Simulation summary

cubic double perovskite cesium silver indium bromide; HSE06; calculated occupied-unoccupied gap: 1.171 eV
Y2Nb2N4SeS (P-6m2, hexagonal), C substitutional on N (CN) (3-fold site), C doping level: 25%; PBEsol; calculated occupied-unoccupied gap: 0.000 eV
Zr2S3Se (P3m1, trigonal), Sb substitutional on S (SbS) (site 1 of 3), sublattice concentration 1/12; HSE06 (remark: doubtful: the step to a band edge, which was taken from another method's bands, may not hold here); calculated occupied-unoccupied gap: 0.000 eV
Cd4S2TeSe (Pmm2), Sb substituting for Se, 1 in 4; PBEsol (remark: doubtful: the moment doesn't fit the electron count, so bands are partly filled on this k-mesh); calculated occupied-unoccupied gap: 0.000 eV
In2GaAlSb4 (R3m, rhombohedral), neutral vacancy on the Sb sublattice (VSb) (next to 1 Ga and 3 In), simulation box of 32 atoms; PBE; calculated occupied-unoccupied gap: 0.000 eV
zinc-blende gallium antimonide, neutral vacancy on the Ga sublattice (VGa), simulation box of 32 atoms; PBE; calculated occupied-unoccupied gap: 0.000 eV
GeCrTe3, neutral Te on the Cr site (TeCr) in a sheet, simulation box of 30 atoms; HSE06 (remark: doubtful: the step to a band edge, which was taken from another method's bands, may not hold here); calculated occupied-unoccupied gap: 0.000 eV
Sn3GeO8 (P2/m), neutral O vacancy (site 2 of 4), 24-atom cell; PBE; calculated occupied-unoccupied gap: 0.045 eV
MgCd3Zn2O6 (P3m1), Ga substituting for Zn (site 1 of 2), 1 in 6; PBEsol; calculated occupied-unoccupied gap: 0.000 eV
rhombohedral BiFeO3 (R3c), neutral Bi vacancy, 30-atom cell; LDA; calculated occupied-unoccupied gap: 0.000 eV
In4AlAs5 (Cm, monoclinic), neutral vacancy on the In sublattice (VIn) (site 1 of 4), simulation box of 30 atoms; PBE+D3 (remark: doubtful: the moment doesn't fit the electron count, so bands are partly filled on this k-mesh); calculated occupied-unoccupied gap: 0.000 eV
Al8As7Bi (Pmm2, orthorhombic), Si substitutional on Al (SiAl) (site 4 of 6), sublattice concentration 1/16; PBEsol+D3; calculated occupied-unoccupied gap: 0.000 eV
Al4SbPAs2 (Pm, monoclinic), neutral vacancy on the P sublattice (VP), simulation box of 32 atoms; r²SCAN; calculated occupied-unoccupied gap: 0.139 eV
GeSi3 (Amm2, orthorhombic), As substitutional on Ge (AsGe), (11-20)-oriented, in-plane biaxial strain of +0.75%, 1 of 8 sites doped; LDA; calculated occupied-unoccupied gap: 0.000 eV
Ta2NbVC2 (P3m1, trigonal); PBE; calculated occupied-unoccupied gap: 0.000 eV
H4MgZnO4 (C2/m), Cu substituting for Mg, 1 in 4; r²SCAN+D4; calculated occupied-unoccupied gap: 1.339 eV
InGa5P6 (P1), N substituting for P (site 5 of 6), 1 in 12; PBEsol; calculated occupied-unoccupied gap: 0.048 eV
C, N substituting for C in a sheet, 3.12% N; HSEsol; calculated occupied-unoccupied gap: 0.000 eV
half-Heusler ScNiSb, neutral vacancy on the Ni sublattice (VNi), simulation box of 24 atoms; HSE06; calculated occupied-unoccupied gap: 0.077 eV
In4Te2SeS (P3m1, trigonal); LDA; calculated occupied-unoccupied gap: 0.091 eV
CoRu15Ge8Si8 (P1, triclinic); PBE; calculated occupied-unoccupied gap: 0.000 eV
In2Ga2PAs3 (R3m, rhombohedral), Ge substitutional on As (GeAs) (next to 1 Ga and 3 In), Ge doping level: 8.33%; PBEsol (remark: doubtful: the moment doesn't fit the electron count, so bands are partly filled on this k-mesh); calculated occupied-unoccupied gap: 0.000 eV
InGaPSb (P3m1, trigonal), ε_biaxial = -2.4%, strain plane (0001) in the ordered-cell basis; r²SCAN; calculated occupied-unoccupied gap: 0.187 eV
Pb3ZrTi2O9 (P4mm, tetragonal), Fe substitutional on Ti (FeTi) (site 2 of 2), sublattice concentration 1/4; PBE (remark: doubtful); calculated occupied-unoccupied gap: 0.173 eV